[GGA-PBE] Be2LaYO5 [No. 9]: theoretical energy band gap = 4.49 eV